Computed values

[r2SCAN+rVV10 shifted to the HSE06 gap] C14H17ClN2 in P-1: n∞ = 1.75, high-frequency relative permittivity = 3.08, index of refraction n for 589 nm light = 1.79, Δn (long-wavelength limit) = 0.145, optical birefringence at 589 nm = 0.162, Abbe no. = 29
[r2SCAN+rVV10 shifted to the HSE06 gap] NaNpCl4 (sodium neptunium chloride) in Imma: n∞ = 1.66, high-frequency relative permittivity = 2.76, index of refraction n for 589 nm light = 1.69, Δn (long-wavelength limit) = 0.078, optical birefringence at 589 nm = 0.090, Abbe no. = 35
[r2SCAN+rVV10 shifted to the HSE06 gap] KCs2AsCl6 in Fm-3m: n∞ = 1.83, high-frequency relative permittivity = 3.35, index of refraction n for 589 nm light = 1.88, Abbe no. = 21, lowest photon energy with direct absorption coefficient α_dir ≥ 1 μm⁻¹ = 4.32 eV, computed absorption onset relative to the band gap = 0.00 eV
[r2SCAN shifted to the HSE06 gap + spin-orbit coupling] InOAt in Pmmn: n∞ = 2.58, high-frequency relative permittivity = 6.64, index of refraction n for 589 nm light = 2.71, Δn (long-wavelength limit) = 0.646, optical birefringence at 589 nm = 0.780, lowest photon energy with direct absorption coefficient α_dir ≥ 1 μm⁻¹ = 0.77 eV
[r2SCAN shifted to the HSE06 gap] K2NaO3N in I4cm: n∞ = 1.77, high-frequency relative permittivity = 3.12, index of refraction n for 589 nm light = 1.65, Δn (long-wavelength limit) = 0.130, optical birefringence at 589 nm = 0.376, lowest photon energy with direct absorption coefficient α_dir ≥ 1 μm⁻¹ = 1.89 eV
[r2SCAN shifted to the HSE06 gap] SrYAgS3 (strontium yttrium silver sulfide) in Pnma: n∞ = 2.39, high-frequency relative permittivity = 5.71, index of refraction n for 589 nm light = 2.54, Δn (long-wavelength limit) = 0.021, optical birefringence at 589 nm = 0.035, lowest photon energy with direct absorption coefficient α_dir ≥ 1 μm⁻¹ = 2.58 eV
[r2SCAN+U shifted to the HSE06 gap] alpha-calcium chromite: n∞ = 1.99, high-frequency relative permittivity = 3.94, index of refraction n for 589 nm light = 2.03, Δn (long-wavelength limit) = 0.084, optical birefringence at 589 nm = 0.094, Abbe no. = 34
[r2SCAN+U shifted to the HSE06 gap] FeZn2TeO6 in P1: n∞ = 2.05, high-frequency relative permittivity = 4.18, index of refraction n for 589 nm light = 2.11, Δn (long-wavelength limit) = 0.040, optical birefringence at 589 nm = 0.056, lowest photon energy with direct absorption coefficient α_dir ≥ 1 μm⁻¹ = 2.81 eV
[r2SCAN shifted to the HSE06 gap] LiBSe2 in I-42d: n∞ = 2.42, high-frequency relative permittivity = 5.87, index of refraction n for 589 nm light = 2.53, Δn (long-wavelength limit) = 0.026, optical birefringence at 589 nm = 0.023, Abbe no. = 18
[r2SCAN+rVV10 shifted to the HSE06 gap] C26H18I2N2Pd in P-1: n∞ = 2.06, high-frequency relative permittivity = 4.24, index of refraction n for 589 nm light = 2.24, Δn (long-wavelength limit) = 0.432, optical birefringence at 589 nm = 0.480, lowest photon energy with direct absorption coefficient α_dir ≥ 1 μm⁻¹ = 2.68 eV
[r2SCAN+U shifted to the HSE06 gap] Cs3MoF6 in Fm-3m: n∞ = 1.55, high-frequency relative permittivity = 2.41, index of refraction n for 589 nm light = 1.57, Abbe no. = 59, lowest photon energy with direct absorption coefficient α_dir ≥ 1 μm⁻¹ = 5.27 eV, computed absorption onset relative to the band gap = 1.61 eV
[r2SCAN shifted to the HSE06 gap + spin-orbit coupling] Cs2PbCl4 (cesium lead chloride) in I4/mmm: n∞ = 1.82, high-frequency relative permittivity = 3.30, index of refraction n for 589 nm light = 1.95, Δn (long-wavelength limit) = 0.063, optical birefringence at 589 nm = 0.167, lowest photon energy with direct absorption coefficient α_dir ≥ 1 μm⁻¹ = 2.36 eV